{"compound": "As2SSe2", "space_group": "C2/m", "system": "at 2 gigapascals", "method": "rev-vdW-DF2", "remark": "doubtful", "electron effective mass m* [m_0]": 0.12}
{"compound": "Mn3Ni5", "space_group": "R-3m", "system": "at 2.5 gigapascals", "method": "r2SCAN meta-GGA", "remark": "doubtful: it relaxed to a cell whose proportions differ from the given one's by over 8%", "density of states N(E) averaged over approximately E_F ± 0.2 eV [states/eV per atom]": 0.620, "near-E_F spin polarization [%]": -49.11, "largest atomic spin magnetic moment [μB]": 3.627}
{"compound": "HfMo3C2N2", "space_group": "C2/m", "method": "PET-OMat-S (machine-learned potential)", "lowest Γ-point phonon frequency excluding acoustic modes (imaginary reported as negative) [cm⁻¹]": 113.0}
{"compound": "UFe4Si4", "space_group": "I4/m", "method": "r2SCAN meta-GGA", "remark": "not the ground state", "net spin moment [μ_B/atom]": 1.12}
{"compound": "GaSbAl4N2P4", "space_group": "Cm", "method": "GGA-PBEsol", "incompressibility [GPa]": 94}
{"compound": "InGeP", "space_group": "P6_3mc", "method": "PET-OMAD-S (machine-learned potential)", "volume per atom [A^3/atom]": 21.3}
{"compound": "SrIr2SiGe", "space_group": "I4mm", "method": "MACE-MPA-0 (machine-learned potential)", "volume per atom [A^3/atom]": 19.0}
{"compound": "Nb4Ti4Ru4Al3Ga", "space_group": "P-43m", "method": "r2SCAN meta-GGA", "density of states N(E) averaged over approximately E_F ± 0.4 eV [states/eV per atom]": 0.639, "near-E_F spin polarization [%]": 81.90, "largest atomic spin magnetic moment [μB]": 1.202}